DFT results

When ScSbSe3 [P21/m] is calculated with r²SCAN+D4, the elastic shear modulus is 16 GPa and the Young's modulus of elasticity is 41 GPa.
We ran r²SCAN+U on CuMn2O5 [C2/c] and found that its magnetization M is 0.62 μB/atom.
When tetragonal La4YN5 [I4/m] is calculated with r²SCAN, the elastic shear modulus is 75 GPa and the Young's modulus of elasticity is 190 GPa.
When trigonal Sr3ZnNb2O9 [P-3m1] is calculated with HSE, the calculated direct band gap is 4.62 eV.
When the (2 0 1) surface plane of trirutile Al2TeO6 is calculated with r²SCAN, the E_surf is 1.69 J m-2.
We ran r²SCAN on the (1 1 3) surface plane of orthorhombic Fe4Ni [Fmmm] and found that its E_surf is 2.50 J m-2.
We ran r²SCAN on the (2 1 1) surface plane of tetragonal La2Ni2In [P4/mbm] (ISPIN = 1) and found that its E_surf is 0.94 J m-2.
We ran r²SCAN on Sr3Rh4Ga4 [I-43m] and found that its elastic shear modulus is 37 GPa and its Young's modulus of elasticity is 97 GPa.
When triclinic HfTi3O8 [P-1] is calculated with DD-RSH-CAM with spin-orbit coupling, the calculated band gap is 4.86 eV.
We ran vdW-DF3-opt2 on triclinic AsTeS2 [P1] and found that its D_calc is 4.16 g cm⁻³ and its formation energy ΔEcp relative to the most competing phases is 72 meV/atom.
We ran r²SCAN+rVV10 on orthorhombic CO2 [Cmce] and found that its E_form is -1.38 eV atom⁻¹.
When orthorhombic Cd5SeS4 [Cmc21] is calculated with r²SCAN, the calculated band gap is 1.51 eV.
When an interstitial Zn atom (Zn_i) in tetragonal HfNbO4 [I41md] is calculated with r²SCAN (remark: with one Nb atom pushed out of its site, with the framework broken), the single-atom zinc binding energy in the host is -2.48 eV.
When the (10-10) surface of Nb3Te4 [P63/m] is calculated with RPBE, the E_ads(H) from RPBE is -0.87 eV, the E_ads(N) from RPBE is -1.67 eV and the difference in energy of adsorption (H minus N) at the GGA-RPBE level is 0.792 eV.
We ran band alignment in G0W0 (on r²SCAN's bands) on the (11-20) surface plane of wurtsalt ZnZrN2 (remark: a learned potential puts a cut that couldn't be used 0.16 J/m² lower) and found that its IP (G0W0) is 4.94 eV and its G0W0 electron affinity is 1.78 eV.
We ran HSE on a neutral O monovacancy (V_O) in orthorhombic Y2CrSbO7 [Imma] (under oxygen-rich conditions) and found that its E_form is 3.76 eV.